alpha-Al₂O₃, (Y_Al–Hᵢ) defect complex, charge +1, C1 symmetry, atom: the defect's H, with 1 O as neighbours / r2SCAN / maximum eigenvalue of the atom's 3×3 on-site Hessian block (all other atoms frozen): 37.1 eV/Å² / on-site IFC (intermediate axis, other atoms fixed): 5.46 eV/Å² / on-site IFC (softest axis, other atoms fixed): 2.25 eV/Å² / H − D isotopic difference in harmonic zero-point vibrational energy (ZPVE): 91 meV
baddeleyite-type HfO₂, Bᵢ, charge -1, C1 symmetry, atom: the defect's B, with 1 O and 3 Hf as neighbours / r2SCAN / maximum eigenvalue of the atom's 3×3 on-site Hessian block (all other atoms frozen): 31.9 eV/Å² / on-site IFC (intermediate axis, other atoms fixed): 16.2 eV/Å² / on-site IFC (softest axis, other atoms fixed): 6.18 eV/Å²
zinc-blende GeSi, (Hᵢ–Oᵢ) defect complex, an ordered alloy, charge +1, C1 symmetry, atom: the defect's H, with 1 O as neighbours / r2SCAN (remark: further local modes may be missing) / maximum eigenvalue of the atom's 3×3 on-site Hessian block (all other atoms frozen): 40.7 eV/Å² / on-site IFC (intermediate axis, other atoms fixed): 4.52 eV/Å² / on-site IFC (softest axis, other atoms fixed): 0.45 eV/Å² / H − D isotopic difference in harmonic zero-point vibrational energy (ZPVE): 84 meV
beta-N₄Si₃, (B_Si–C_Si) defect complex, charge +1, Cs symmetry, atom: the defect's C, with 3 N as neighbours / r2SCAN (remark: further local modes may be missing) / maximum eigenvalue of the atom's 3×3 on-site Hessian block (all other atoms frozen): 52.7 eV/Å² / on-site IFC (intermediate axis, other atoms fixed): 47.5 eV/Å² / on-site IFC (softest axis, other atoms fixed): 20.2 eV/Å²
2H-Se₂W in P6₃/mmc, (N_Se–Hᵢ) defect complex, 2H polytype, at the measured lattice, charge 0, C3v symmetry, atom: the defect's H, with 1 N as neighbours / r2SCAN / maximum eigenvalue of the atom's 3×3 on-site Hessian block (all other atoms frozen): 41.4 eV/Å² / on-site IFC (intermediate axis, other atoms fixed): 2.87 eV/Å² / on-site IFC (softest axis, other atoms fixed): 2.83 eV/Å² / H − D isotopic difference in harmonic zero-point vibrational energy (ZPVE): 90 meV
GaN, (B_Ga–Zn_Ga) defect complex, charge -1, C1 symmetry, atom: the defect's B, with 4 N as neighbours / r2SCAN / maximum eigenvalue of the atom's 3×3 on-site Hessian block (all other atoms frozen): 18.6 eV/Å² / on-site IFC (intermediate axis, other atoms fixed): 14.7 eV/Å² / on-site IFC (softest axis, other atoms fixed): 14.0 eV/Å²
α-quartz O₂Si, (N_O–Liᵢ) defect complex, charge +1, C1 symmetry, atom: the defect's N, with 2 Si and 1 Li as neighbours / r2SCAN / maximum eigenvalue of the atom's 3×3 on-site Hessian block (all other atoms frozen): 45.8 eV/Å² / on-site IFC (intermediate axis, other atoms fixed): 12.6 eV/Å² / on-site IFC (softest axis, other atoms fixed): 7.15 eV/Å²
diamond cubic Si in Fd-3m, C on Si's site next to interstitial H, charge +1, C3v symmetry, atom: the defect's H, with 1 C as neighbours / r2SCAN / maximum eigenvalue of the atom's 3×3 on-site Hessian block (all other atoms frozen): 24.2 eV/Å² / on-site IFC (intermediate axis, other atoms fixed): 2.57 eV/Å² / on-site IFC (softest axis, other atoms fixed): 2.56 eV/Å² / H − D isotopic difference in harmonic zero-point vibrational energy (ZPVE): 74 meV
bixbyite In₂O₃, (N_O–Si_In) defect complex, charge +3, C1 symmetry, atom: the defect's Si, with 4 O and 1 N as neighbours / r2SCAN / maximum eigenvalue of the atom's 3×3 on-site Hessian block (all other atoms frozen): 35.3 eV/Å² / on-site IFC (intermediate axis, other atoms fixed): 34.9 eV/Å² / on-site IFC (softest axis, other atoms fixed): 15.8 eV/Å²
N₂OSi₂ in Cmc2₁, (C_N–C_N) defect complex, charge +2, C1 symmetry, atom: the other of the defect's two C, with 1 C and 2 Si as neighbours / r2SCAN (remark: the structure may be metastable in r2SCAN) / maximum eigenvalue of the atom's 3×3 on-site Hessian block (all other atoms frozen): 48.4 eV/Å² / on-site IFC (intermediate axis, other atoms fixed): 28.9 eV/Å² / on-site IFC (softest axis, other atoms fixed): 11.8 eV/Å²
h-BN in P6₃/mmc, (C_N–Hᵢ) defect complex, at the measured lattice, charge 0, C3v symmetry, atom: the defect's C, with 1 H and 3 B as neighbours / r2SCAN / maximum eigenvalue of the atom's 3×3 on-site Hessian block (all other atoms frozen): 51.4 eV/Å² / on-site IFC (intermediate axis, other atoms fixed): 51.3 eV/Å² / on-site IFC (softest axis, other atoms fixed): 34.5 eV/Å²
AlN, (O_N–Hᵢ) defect complex, charge 0, Cs symmetry, atom: the defect's O, with 4 Al and 1 H as neighbours / r2SCAN / maximum eigenvalue of the atom's 3×3 on-site Hessian block (all other atoms frozen): 17.7 eV/Å² / on-site IFC (intermediate axis, other atoms fixed): 16.1 eV/Å² / on-site IFC (softest axis, other atoms fixed): 8.59 eV/Å²